With transition-state theory on ωB97M-V//r2SCAN+rVV10, we obtain for the ligand transfer F* + SiCl(CH3)3 → Cl* + SiF(CH3)3, which hands Cl to a top Hf atom (originally bonded to 5 F and 3 O) on HfO₂(-111) (monoclinic, fluorinated surface, 18.3 F/nm²) (lateral cell area of 1.31 nm²) (remark: r2SCAN+rVV10 missed its lab check on barriers; a lower path may exist; a surface atom is also pulled from its site; the starting site has a lower form; the surface is metastable, as it has a lower form) a common logarithm of the reaction frequency per free site in s⁻¹ at 150 °C, gas supplied at 1 Torr of -11.2, a common logarithm of the reaction frequency per free site in s⁻¹ at 250 °C, gas supplied at 1 Torr of -9.1, a common logarithm of the reaction frequency per free site in s⁻¹ at 350 °C, gas supplied at 1 Torr of -7.6, a log10 k (k in s⁻¹) at 150 °C, starting from the adsorbed state of -6.4, a log10 k (k in s⁻¹) at 250 °C, starting from the adsorbed state of -3.0 and a log10 k (k in s⁻¹) at 350 °C, starting from the adsorbed state of -0.7.
With r2SCAN+rVV10//rev-vdW-DF2, we obtain for CHCCHCHCCH adsorbed on the Rh (100) facet (remark: the same calculation in rev-vdW-DF2 missed its lab check) an E_ads (negative if bound) of -7.37 eV and a formation energy referenced to gas-phase CH₄ and H₂ of 5.23 eV.
With ωB97M-V//r2SCAN+rVV10, we obtain for the reaction O-AlMeCl* + OH → O-AlCl(OH)* + Me (ligand's substitution by a radical; following O-H* + AlMe2Cl → O-AlMeCl* + CH4; the grafted Al is bonded to one O and one OH of the surface) on SiO₂(101) surface (α-cristobalite) bearing 4.9 OH/nm² as single silanols (1.63 nm² slab cell) (remark: not checked against measurements) a reaction energy ΔE, separated reactants → separated products of -1.87 eV, an E(separated products, best site found) − E(separated reactants) of -2.06 eV, an energy change from separated reactants to products still adsorbed on the surface of -1.99 eV and an energy of desorption of the gaseous product of 0.12 eV.
With r2SCAN ΔSCF on r2SCAN+rVV10 geometries, we obtain for an O atom (bonded to H and O, and to Zn of the surface; donating an H bond to O; one of 2 alike) of intact adsorbed H2O2 on hydroxylated wurtzite ZnO(0001) surface with 5.6 OH per nm² in bridge sites (0.92 nm⁻² coverage) (remark: not checked against measurements; the slab has an unscreened polarization field; at best metastable, as a reacted form is lower; a bond of the surface opens; less sure, as electrons probably drifted into a level that the hole pulls down) an O 1s binding energy shift relative to the O atom bonded to H and O in gas-phase H₂O₂ of -5.07 eV and a final-state effect on the O 1s CLS relative to gaseous H₂O₂ (O bonded to H and O) of -2.97 eV.
With DD-r2SCAN, we obtain for antimony incorporated on the nitrogen sublattice (SbN) in wurtzite AlN in P6₃mc, no. 186 (spin-polarized, total moment 0 μB at charge state +4 and 1 μB at charge state +3, not the lowest-energy structure but a metastable one at charge state +3) (remark: one charge is never the lowest (negative U); the spin is unsure; an unsure charge correction) a transition level ε(+3/+4) measured from the VBM of 0.84 eV and a transition level ε(+3/+4) measured down from the CBM of 5.81 eV.
With DD-PBE0 on HSE06 geometries, we obtain for a magnesium–nitrogen defect pair (MgZr–NO) in baddeleyite (ZrO₂) (charge 0, spin 1/2, on the O site with 3 Zr at a mean 2.09 Å, about C1 symmetry, nucleus: O with 3 Zr at 2.15 to 2.22 Å and 1 Mg at 2.28 Å, 2.68 Å from the atom with the most spin) (remark: the sign means little, as η is near 1) a ¹⁷O nuclear quadrupole coupling e²Qq/h of 0.85 MHz.
Calculations on interstitial H (charge +1) in amorphous InGaZnO4 with DFT (r2SCAN) (remark: not checked against measurements; a learned potential made the glass; with the core hole its sign may differ; some sites aren't minima in HSE06; some sites include a lasting rearrangement of the glass) yield a 1σ scatter of initial-state O 1s core-level binding-energy shifts over 66 sites, each averaged over the O (excluding hydroxyl O) within 4 Å of the defect, with respect to the same atoms in the defect-free structure of 0.10 eV.
With PBEsol on HSE06 geometries, we obtain for Zn on C's site in C in Fd-3m (charge 0, spin 1, about C2v symmetry, nucleus: C with 3 C at 1.48 to 1.51 Å and 1 Zn at 1.78 Å, 2.94 Å from the atom with the most spin, mean of 2 alike) an A_iso(¹³C) of 4.06 MHz, an axial component b of the carbon-13 hyperfine tensor (A∥ = a + 2b) of 7.26 MHz and a local spin population from Voronoi analysis of 0.124 electrons.
With DFT-PBEsol, we obtain for the band of the up-and-down vibration of H bonded to three Ru (one mode per cell) at the reacting site after the step Pt(MeCp)Me3 → C9H15Pt* + H* (Pt(MeCp)Me3 dissociates at a C-H bond of the ring's methyl) on pristine Ru(0001) slab (lateral cell size 1.0 nm²) (remark: not checked against measurements; the product may have lower forms) a surface-normal component of the infrared intensity per cell of 0.1 km/mol.
With r2SCAN+rVV10, we obtain for the band of the C-H stretch of CH3 bonded to C (the lower in wavenumber of 2 such; one mode per cell) at the reacting site after the step Pt(MeCp)Me3 → Pt(MeCp)Me2* + Me* on pristine Ir(111) slab (lateral cell size 1.0 nm²) (remark: other bonds also changed, which the equation doesn't show; the product may have lower forms) a d_avg of the bonds involved in the stretching mode of 1.109 Å and a k_∥ (Cartesian, interatomic, along the bond) of 25.2 eV/Å².
Calculations on outward N diffusion at Mo(111) (3 N* per cell, areal density 5.8 nm⁻², weakest-binding N emerging from its minimum-energy site ≤ 2.15 Å deep to its minimum-energy surface site, other N* staying adsorbed) with rev-vdW-DF2 + harmonic transition-state theory (remark: not checked against measurements) yield a lg(k/s⁻¹) at 200 °C of -1.7, a lg(k/s⁻¹) at 300 °C of 0.9 and a lg(k/s⁻¹) at 400 °C of 2.7.
Calculations on the reaction Si-N + H2 → Si-H + H-N of one molecule with one Si-N bond in non-crystalline Si₄O₅N₂ (a single 1.73 Å bond taken as typical, Si under attack has 2 Si–O and 2 Si–N bonds, leaving N bridges 3 Si with angles of 131° and 131° to the attacked bond) with PBE0-D3(BJ) on r2SCAN+rVV10 geometries (remark: a learned potential made the glass; the attacked bond doesn't fully break) yield a computed cell bandgap at the Γ point after the reaction of 5.84 eV.
With PW6B95-D3(BJ)//ωB97X-D3(BJ), we obtain for the reactant complex of the gas-phase protolysis Ru(CH3)Cp(CO)2 + HCOOH → Ru(HCOO)(CH3)(CO)2 + CpH (multiplicity = 1) (remark: not checked against measurements) a relative enthalpy at 298 K (vs. separated reactants) of -21.5 kJ/mol.
Calculations on the decomposition of AlH(CH₃)₂* to AlH(CH₃)* + CH₃* on Cp-covered Al/Ni-terminated NiAl(110) at 2.4 Cp/nm² (simulation cell of 1.64 nm² in the surface plane) with harmonic transition-state theory on RPBE//rev-vdW-DF2 (remark: the search may have missed a lower arrangement of the layer) yield a base-10 logarithm of the per-site reverse rate constant in s⁻¹ at 300 °C and unit coverages of 10.1.
With rev-vdW-DF2//r2SCAN+rVV10, we obtain for a neutral Pb atom on Ge's site in hydrogen-covered germanium (001) 2×1 surface (1.28 nm² slab cell) (remark: r2SCAN+rVV10 missed its lab check) an E(layer 6) − E(layer 9) of -0.02 eV.
With LAK ΔSCF on r2SCAN geometries, we obtain for a Ga atom (with a share of the trapped electrons; neighbours O at 1.84, 1.96 and 2.15 Å; nearest metal In at 2.84 Å; 1.49 Å from the defect) at an O vacancy (charge 0; the missing O was bonded to 1 In and 2 Ga; nearest metals Ga at 1.5 Å, In at 1.9 Å, Ga at 2.4 Å, Ga at 3.3 Å and Ga at 3.7 Å) in amorphous 2:3:1 indium-gallium-zinc oxide (remark: not checked against measurements; a learned potential made the glass) a Ga 2p core-level binding energy shift relative to the Ga average in the defect-free film of -0.59 eV.
Calculations on a nitrogen–nitrogen defect pair (NO–NO) in c-In₂O₃ (charge +2, spin 1, about C2 symmetry, nucleus: In with 5 O at 2.13 to 2.17 Å and 1 N at 2.43 Å, 2.43 Å from the atom with the most spin, mean of 2 alike) with hybrid DFT (HSE06) (remark: the isotropic part lacks core polarization) yield a ¹¹⁵In hyperfine A-tensor eigenvalue with the smallest absolute value of 102 MHz, an intermediate-magnitude principal value of the ¹¹⁵In hyperfine tensor of 104 MHz and a largest-magnitude principal value of the ¹¹⁵In hyperfine tensor of 132 MHz.
With rev-vdW-DF2 on r2SCAN+rVV10 geometries, we obtain for the reaction Si-O + CH3OH → Si-OCH3 + H-O of one molecule with one Si-O bond in amorphous carbon-doped silicon oxide (SiCOH) with a methyl/Si molar ratio of one third (represented by Si₃₀C₁₀O₅₅H₃₀) (for cleavage of one 1.62 Å bond selected for a low transition-state energy, where the attacked Si has 4 O neighbors and the departing O has 2 Si neighbors, with an Si–O–Si angle of 122°) (remark: not checked against measurements; the glass is a bond-switching model) a ΔE(free molecule + empty glass → pre-reaction complex) of -0.58 eV.
Calculations on the gas-phase ion-pair dissociation e⁻ + OsOF₄ → OsF₄⁻ + O⁺ + e⁻ with CCSD(T)//ωB97X-D3(BJ) (remark: not checked against measurements; a large triples correction) yield a thermodynamic threshold (T = 0 K) of 14.20 eV.
Calculations on a surface O atom (bonded to 2 Al, and to Al of the adsorbate; level with the adsorbate-free surface's top heavy atom; one of 2 alike) beside the adsorbed product of the step (O)2AlCl* + H2O → (O)2Al(OH)* + HCl (earlier: AlCl3 monomer binds at O-H and loses Cl as HCl, then the grafted group loses Cl as HCl to another O-H) on hydroxyl-covered (0001) face of alpha-Al₂O₃ bearing 15.3 bridged OH groups per square nanometre (0.73 nm⁻² coverage) with PBEsol ΔSCF on r2SCAN+rVV10 geometries (remark: its lab check passed, but had no case like this; the product may have lower forms) yield a BE(O 1s) relative to E_vac of the surface prior to adsorption (single-line experimental calibration) of 534.21 eV and an O 1s core-level shift with respect to the substrate line of -0.13 eV.
With PBEsol ΔSCF on HSE06 geometries, we obtain for an O atom (bonded to 2 Si at 1.61 to 1.62 Å with an angle of 129°; 4.8 Å from the defect's centre; 6.1 Å into the amorphous SiO2 from the other interface) at interstitial H (charge -1; 5.2 Å into the amorphous SiO2 from the interface) in a stack of monoclinic HfO₂(001)/amorphous SiO₂ stack (remark: atoms' shifts narrowly missed their lab check; one small model of the interface) a defect-induced shift in the O 1s binding energy of the same atom of -0.51 eV, an initial-state contribution to the O 1s core-level shift relative to the same atom without the defect of -0.50 eV and an O 1s chemical shift due to final-state effects, relative to the same atom in the defect-free system of -0.01 eV.
With hybrid DFT (HSE06), we obtain for a nitrogen–nitrogen defect pair (NO–NO) in tetragonal rutile SnO₂ (charge state +2, total spin 1, approximate point group C1) a total net spin on nitrogen atoms of 1.64 electrons, a total net spin on oxygen atoms of 0.23 electrons and a total net spin on tin atoms of 0.13 electrons.
Calculations on one S atom on suspended graphene with a hexavacancy whose 6 rim carbons are each passivated by one F with r2SCAN+rVV10 (remark: r2SCAN+rVV10 missed the one such barrier measured) yield a transition-state energy for permeation relative to the free atom of 0.81 eV and a relative energy of the penetration transition state, pristine-sheet adatom reference of 1.38 eV.
Calculations on a beryllium–silicon defect pair (BeGa–SiGa) in monoclinic Ga₂O₃ (charge +1, spin 1/2, on the Ga site with 4 O at a mean 1.84 Å and the Ga site with 4 O at a mean 1.84 Å, about Cs symmetry, nucleus: Ga with 4 O at 1.83 to 1.87 Å, 3.37 Å from the atom with the most spin, mean of 2 alike) with DD-PBE0 on HSE06 geometries (remark: the isotropic part lacks core polarization) yield an A_iso(⁶⁹Ga) of -2.67 MHz and an axial hyperfine coupling constant b of ⁶⁹Ga (with A∥ = a + 2b) of 0.43 MHz.